1. cesium hexabromotungstate(V) (CsWBr6) [R3m, #160]: r2SCAN+U+rVV10 abs(m_spin) on W (SOC) 0.70 Bohr magnetons, net spin moment μS from a spin-orbit calculation 0.93 μB per formula unit
2. Ra2PtPuO6 [Fm-3m, #225]: r2SCAN meta-GGA abs(m_spin) on Pu (SOC) 3.28 Bohr magnetons